Simulation summary

crystal  symmetry  method  result
Na2Sn2Ge2O7  P-3, No. 147  r2SCAN  mean atomic volume 14.9 Å³ per atom
U-Co-Sn compound UCo4Sn  F-43m, No. 216  r2SCAN  wavelength of the reflectance dip 490 nm; reflectance at the dip 53 %
Cs2ReCl6  Fm-3m  r2SCAN+rVV10  Cs 5p orbital occupancy per atom 6.0; occupied Cs 5p band center relative to the valence band maximum -6.96 eV; Re 5d orbital occupancy per atom 4.9; occupied Re 5d band center relative to the valence band maximum -3.00 eV; Cl 3p orbital occupancy per atom 5.5; occupied Cl 3p band center relative to the valence band maximum -2.72 eV
CsCaDyCl6 (cesium calcium dysprosium chloride)  P312, No. 149  r2SCAN+rVV10  closest Dy–Cl contact distance 2.64 angstrom; closest Ca–Cl contact distance 2.72 angstrom; closest Cs–Cl contact distance 3.43 angstrom